First-principles data

tetragonal LaGa4 intermetallic [I4/mmm, #139] by MACE-MPA-0 (machine-learned potential) -> G_Hill 23.29 GPa, modulus of elasticity (Hill average) 61.91 GPa, C11 73.22 GPa, C12 50.79 GPa, C13 53.00 GPa, C33 87.39 GPa
hexagonal WTaS2Se2 [P-6m2, #187] by HSE06+D3(BJ) -> lowest ω_opt(Γ) (< 0 if imaginary) 28.93 cm-1
trigonal TiSnS2Te2 [P3m1, #156], constrained to the ZrSnS2Te2 lattice by LDA -> DOS within ~0.2 eV of E_F 0.274 states/eV per atom
triclinic Ag2HgGeS2TeSe [P1, #1] by HSE06 -> conduction-band effective mass 0.10 m0
VBiO5 [C2/c] by r2SCAN+D3(BJ) (remark: without LO-TO splitting) -> maximum zone-center phonon frequency (no LO-TO splitting) 904 cm-1
monoclinic Zn6Te5S [Cm, #8], under biaxial strain of +1% in the (001) plane by LDA -> calculated minimum vertical band gap 0.721 eV
rhombohedral YGaCO [R-3m, #166] by r²SCAN -> lowest ω_opt(Γ) (< 0 if imaginary) 92.00 cm-1, mean clamped-ion dielectric constant 7.543, mean long-wavelength refractive index 2.747, extraordinary minus ordinary refractive index -0.439
LuRhF6 [R-3] by rev-vdW-DF2 -> cell volume per atom 14 Å³ per atom
cubic mercury lead selenide Hg3PbSe4 [P-43m, #215] by HSE06 -> conduction-band effective mass 0.34 m0
monoclinic RbSbO2 [C2/c, #15] by r2SCAN+D3(BJ) -> cell volume per atom 20 Å³ per atom
orthorhombic HfIrRhNi intermetallic [Pmmm, #47] by LDA -> DOS within ~0.2 eV of E_F 0.874 states/eV per atom, mean Fermi velocity ⟨v_F⟩ 3.616 10⁵ m/s
tetragonal magnesium zinc oxide Mg5ZnO6 [P-4m2, #115] by r²SCAN -> E_f -2.6 eV per atom
orthorhombic SrNiAuZn2 intermetallic [Cmcm, #63] by r²SCAN -> DOS within ~0.4 eV of E_F 0.498 states/eV per atom, frequency of the highest optical mode at Γ in the computed cell 219.7 cm-1
FrLi3S2 [P-3m1], -2% biaxial strain in the (10-10) plane by PBEsol -> lowest ω_opt(Γ) (< 0 if imaginary) -79.96 cm-1, mean clamped-ion dielectric constant 3.134, mean long-wavelength refractive index 1.770
hexagonal niobium nickel silicide NbNi6Si [P-6m2, #187] by SevenNet-l3i5 (machine-learned potential) -> G_Hill 48.29 GPa, modulus of elasticity (Hill average) 135.2 GPa, C11 312.2 GPa, C12 193.3 GPa, C13 171.7 GPa, C33 321.1 GPa
hexagonal LuHBr2 [P63/mmc, #194] by r2SCAN+D3(BJ) -> hole effective mass m_h* harmonically averaged over directions 1.327 m0